Computed values

Crystal & Case & Functional & Remark & Reverse activation energy relative to the separately adsorbed products [eV] \\
\hline
the reaction N2H4* + F* → NH2NH* + HF* on Ru(0001) precovered with 11.8 F per nm² & 1.02 nm² cell & rev-vdW-DF2 & this method missed its lab check on clean surfaces' barriers; an adsorbed state may be short-lived & 1.14 \\
the reaction SiH3Cl* → SiH2Cl* + H* on Si-terminated TaSi2(10-12) precovered with 7.9 Br per nm² & 1.53 nm² cell & rev-vdW-DF2 & this method missed its lab check on clean surfaces' barriers; the surface itself rearranges; the layer rearranges into a higher form than its reference, and a lower one may exist; an adsorbed state may be short-lived; the layer has a lower arrangement that the search missed; may include a further rebuilding of the surface & 0.87 \\